formula & case & functional & remark & vibrational frequency in the harmonic approximation [cm-1] \\
\hline
α-cristobalite SiO$_2$(101) surface with 4.9 single silanol groups per nm² & band of the O-H stretch of weakly hydrogen-bonded OH bonded to Si (one mode per cell) at the reacting site after the step O-MoCl4* + H2S → O-MoCl3(SH)* + HCl (earlier: MoCl5 binds at O-H and loses Cl as HCl), A$_{cell}$ = 1.6 nm² & GGA-PBEsol & such values missed their lab check in r2SCAN+rVV10; the product may have lower forms & 3480 \\